Calculated properties

| crystal | space group | theory | remark | energy of mixing from In4As3Sb and In4N3Sb in the Pmm2 structure [meV/atom] |
|---|---|---|---|---|
| orthorhombic In₄AsN₂Sb | Pmm2, no. 25 | PET-MAD-S 1.6 (machine-learned potential) | doubtful: the cell and its end members may not have kept one structure | 116.0 |